First-principles data

r2SCAN meta-GGA predicts that a neutral Mg vacancy (V$_{\mathrm{Mg}}$) in Co6 Mg1 P4 (space group P-6m2) (Mg-rich) has a formation energy without structural relaxation of 1.42 eV and a Δμ$_{tot}$ of -1.3 μB.

r2SCAN with HSE06 band edges gives an O vacancy (V$_{\mathrm{O}}$) in Ba1 La2 O4 (space group Fd-3m) (remark: further charges may be stable) a PL FWHM (300 K, hole capture, initial charge +1) of 0.47 eV.

r2SCAN meta-GGA gives the (001) facet of NbAs$_{2}$ (niobium diarsenide) (space group C2/m) (As-terminated, with Nb beneath) an azimuthally averaged tensile surface stress of 2.8 N/m.

r2SCAN meta-GGA gives the (10-14) facet of Al1 B2 O6 Sc1 (space group R-3) (O-terminated, with O and B beneath, from the bulk band edges) an EA of 2.91 eV.